Compound  Space group  Method  Remark  Result
MgZnHg2SeTe3  Aem2, orthorhombic  PBEsol  doubtful: the gap is so narrow that the bands may be inverted  electron effective mass 0.04 m_e
Ti2N2Se  P63/mmc  PBEsol  -  elastic constant C33 237.9 GPa; elastic constant C44 71.06 GPa; Poisson's ratio (Voigt–Reuss–Hill average) 0.323; longitudinal sound velocity v_l (polycrystalline) 6.874 km/s; polycrystalline transverse sound velocity 3.516 km/s; θ_D from the mean sound velocity 505.1 K